According to DFT-LDA, RuSn3Pb5 (space group Amm2) (remark: doubtful: it includes the strain energy of another functional's geometry) has an enthalpy of mixing ΔH_mix from the P-62m end members RuSn8 and RuPb8 of 15.59 meV/atom.
At the GGA-PBEsol level, RuSnPb7 (space group P-6) (remark: doubtful: the cell and its end members may not have kept one structure) shows an enthalpy of mixing ΔH_mix from the P-62m end members RuSn8 and RuPb8 of 22.39 meV/atom.